| formula | symmetry | functional | remark | specific surface energy [J/m2] |
|---|---|---|---|---|
| AlAs4CuGeSi (116) | #82 | r2SCAN meta-GGA | may be polar | 0.92 |